First-principles data

compound	space group	method	shear modulus of elasticity [GPa]	Young's modulus E [GPa]
LaAsSe	Pnma, No. 62	r2SCAN+rVV10	44	109
In₅Ni₃Zn₂Li₅O₁₅	Cm, No. 8	DFT (r2SCAN)	57	149
IrSi₂	Fm-3m, No. 225	r2SCAN+rVV10	27	79
YMgAlB6	Pmma	DFT (r2SCAN)	154	359